First-principles data

KHg4In2 in I4/mmm | r2SCAN | E_f -0.14 eV/atom
Ni6Mo2Sb2O17 in #155 | r2SCAN+U+rVV10 | E_f -1.53 eV/atom
strontium sulphate in #63 | r2SCAN | E_f -2.42 eV/atom; vs measured: SrSO4 (celestite, Pnma): formation enthalpy = -345.3 kcal/mol (298 K)
Ti3Ge2N2 in #194 | r2SCAN | E_f -1.22 eV/atom
Hf2Ta2C3 in C2/m | PBEsol | E_f -0.84 eV/atom
Mg2AlO2N in #139 | r2SCAN | E_f -2.39 eV/atom
PbCu2SiS4 in #31 | HSE06 | E_f -0.57 eV/atom
Cu2O in Pn-3m | HSE06+D3 | E_f -0.37 eV/atom; vs measured: formation enthalpy = -170.8 kJ/mol (298 K)
BiHf3N2 in #194 | r2SCAN | E_f -1.16 eV/atom
Ca36N11HTe18 in #5 | HSEsol | E_f -1.43 eV/atom
Li4Ta7PoO22 in R-3 | r2SCAN | E_f -2.74 eV/atom
Ir3PtSn4 in #31 | LDA | E_f -0.32 eV/atom
Cu15Sb4BSe20 in I-4 | r2SCAN | E_f -0.23 eV/atom
Pd4S in I4/mmm | r2SCAN | E_f -0.15 eV/atom; vs measured: Pd4S (P-421c): formation enthalpy = -67 kJ/mol (298 K)
K2Zn2O3 in P21/c | r2SCAN | E_f -1.55 eV/atom
BaMn3O6 in #12 | r2SCAN | E_f -2.30 eV/atom
Ta2AlC in #166 | r2SCAN | E_f -0.57 eV/atom
LiMg2Al2PTe4 in #9 | r2SCAN | E_f -0.85 eV/atom
TlLu17Ga18O54 in #156 | r2SCAN | E_f -2.88 eV/atom
RbLi2Sc3O6 in #160 | r2SCAN+rVV10 | E_f -3.15 eV/atom
PbLaMgTaO6 in R3 | r2SCAN | E_f -2.94 eV/atom
Ba15AgCu8W8O48 in #25 | r2SCAN+U | E_f -2.39 eV/atom
AcAl4 in #74 | r2SCAN | E_f -0.24 eV/atom
NaMgZn2InS5 in #11 | r2SCAN | E_f -1.14 eV/atom
W2As4Te3Se in #160 | optB86b-vdW | E_f -0.08 eV/atom
ordered TiGe0.5Si1.5 in #38 | r2SCAN | E_f -0.49 eV/atom
Ra4Nb6O13 in #107 | r2SCAN | E_f -2.80 eV/atom
La2Ti3O9 in #165 | r2SCAN | E_f -3.53 eV/atom
LaMn2Ge2 in I4/mmm | r2SCAN | E_f -0.65 eV/atom
TiNbTc in I4mm | r2SCAN | E_f -0.38 eV/atom
B4As3S4 in #149 | r2SCAN+rVV10 | E_f -0.33 eV/atom
Mg6Zn11As2Te14 in #42 | r2SCAN | E_f -0.65 eV/atom